DFT results

SevenNet-l3i5+D3(BJ) (machine-learned potential) gives Al2Sn2Si2O11 (space group P-1, #2) (remark: doubtful: the cell and its end members may not have kept one structure) an energy relative to the composition-weighted average of Al2Si4O11 and Al2Sn4O11 in their P-1 forms of 94.34 meV per atom.